DFT results

Compound, Space group, Functional, Remark, Mixing energy relative to BaMgGe and BaZnGe in the P4/nmm structure [meV per atom]
Ba4Ge4Mg3Zn, No. 121, r2SCAN+SOC, doubtful: it includes the strain energy of another functional's geometry, 7.530